DFT results

With DD-PBE0, we obtain for an O vacancy holding one H in amorphous Ga-Sn oxide (Ga:Sn = 1:1) (mean over sites) (remark: a learned potential made the glass; not checked against measurements; some of its traps are shallow in r2SCAN, and may ionise in a larger cell; at some sites another trap is over 1 eV lower) a charge-state transition level (+/-) under the CBM of -0.13 eV and an energy separation E$_{C}$ − E$_{T}$ for the +1/-1 transition, each charge state having made any downhill hop of -0.31 eV.
Calculations on H interstitial in 3:1:2 (In:Sn:Zn) amorphous In-Sn-Zn oxide (sample-averaged) with HSE06 (relaxed in HSE06) (remark: a learned potential made the glass; not checked against measurements; the RPA puts such levels lower in energy; some of its traps are shallow in r2SCAN, and may ionise in a larger cell) yield an E$_{C}$ − ε(+1/-1) with each charge state at its lowest-energy site of -0.72 eV.
With HSE06 hybrid DFT, we obtain for O interstitial in 2:1:3 (In:Ga:Zn) amorphous In-Ga-Zn oxide (at a site where it rests at charge 0 as a peroxide ion, with O bonded to Zn at 1.95 Å, Zn at 2.13 Å, In at 2.24 Å, and O bonded to Zn at 2.02 Å, Ga at 2.16 Å, Zn at 2.47 Å) (remark: a learned potential made the glass; not checked against measurements, and a related check on crystals missed; a single hole may be bound too weakly; one site in one model; a lower form of another sort isn't counted) a charge-state transition level (0/-) under the CBM of 0.11 eV, a charge-state transition level (-/2-) under the CBM of 1.53 eV and a charge-state transition level (-/2-) referenced to the VBM of 0.69 eV.
Calculations on interstitial O in amorphous In-Ga-Zn oxide (In:Ga:Zn = 3:1:1) (at a site where it rests at charge 0 as a peroxide ion, with O bonded to In at 2.23 Å, In at 2.26 Å, and O bonded to In at 2.08 Å, Ga at 2.14 Å) with HSE06 hybrid DFT (remark: a learned potential made the glass; not checked against measurements, and a related check on crystals missed; the RPA puts such levels lower in energy; one site in one model; includes a lasting rearrangement of the glass) yield a charge-state transition level (0/2-) under the CBM of 0.44 eV.
With r2SCAN meta-GGA, we obtain for Cl-doped amorphous In-Zn-O (one Cl_O, In:Zn = 2:1) (on an O site originally bonded to Zn (1.87 Å), In (2.04 Å), Zn (2.05 Å)) (remark: a learned potential made the glass; not checked against measurements; one site in one model; one of its charges may have a lower form; includes a lasting rearrangement of the glass; in a larger cell the conduction band may take its electrons) a charge-state transition level (+/-) under the CBM of -1.26 eV.
Calculations on two C-for-S substitutions on adjacent sites of one S plane in free-standing 2H-phase monolayer MoS$_{2}$ with dielectric-dependent range-separated hybrid r2SCAN (remark: such values missed their lab check) yield a charge-state transition level (-/2-) under the CBM of -0.02 eV.
With HSE06 (relaxed in HSE06), we obtain for an interstitial O2 molecule in amorphous Ga-Zn oxide (Ga:Zn = 1:1) (at a site beside a void where it rests at charge 0 as a triplet O2 molecule, with O bonded to Zn at 2.33 Å, and O bonded to no metal) (remark: a learned potential made the glass; not checked against measurements, and a related check on crystals missed; one site in one model) a charge-state transition level (0/-) under the CBM of 1.39 eV.
Calculations on an interstitial O2 molecule in amorphous In-Ga-Zn oxide (In:Ga:Zn = 5:1:3) (at a site beside a void where it rests at charge 0 as a triplet O2 molecule, with O bonded to Zn at 2.18 Å, Zn at 2.28 Å, and O bonded to In at 2.60 Å) with HISS (remark: a learned potential made the glass; not checked against measurements, and a related check on crystals missed; one site in one model) yield a charge-state transition level (-/2-) under the CBM of 0.58 eV.
Calculations on O interstitial in 2:1:2 (In:Ga:Zn) amorphous In-Ga-Zn oxide (site hosting a peroxide anion at net defect charge 0, cation–O distances 2.00 Å (Zn) and 2.14 Å (In) for one atom, 1.93 Å (Zn) and 2.27 Å (In) for the other) with DD-PBE0 (remark: a learned potential made the glass; not checked against measurements, and a related check on crystals missed; a single hole may be bound too weakly; one site in one model; includes a lasting rearrangement of the glass) yield a charge-state transition level (-/2-) under the CBM of 1.12 eV and a charge-state transition level (-/2-) referenced to the VBM of 2.03 eV.
Calculations on Mn on B's site in free-standing monolayer h-BN with HSE06 hybrid DFT (remark: the conduction band edge is a weakly bound state; such values missed their lab check) yield a charge-state transition level (+/0) under the CBM of 5.05 eV and a charge-state transition level (0/-) under the CBM of 2.30 eV.
Calculations on F on O's site in amorphous Ga-Zn oxide (Ga:Zn = 1:5) (at an O site originally bonded to Ga at 1.87 Å, Zn at 2.02 Å, Zn at 2.03 Å, Zn at 2.12 Å) with HSE06 (relaxed in HSE06) (remark: a learned potential made the glass; not checked against measurements; one site in one model; one of its charges may have a lower form; the ion has left its site, so it's more like an interstitial near a neutral vacancy; includes a lasting rearrangement of the glass) yield a charge-state transition level (+/-) under the CBM of -0.63 eV.
Calculations on F on O's site in amorphous In-Ga oxide (In:Ga = 1:5) (at an O site originally bonded to Ga at 1.85 Å, Ga at 1.85 Å, Ga at 1.89 Å) with HSE06 hybrid DFT (remark: a learned potential made the glass; not checked against measurements; one site in one model; one of its charges may have a lower form; the ion has left its site, so it's more like an interstitial near a neutral vacancy; includes a lasting rearrangement of the glass) yield a charge-state transition level (+/-) under the CBM of -0.37 eV.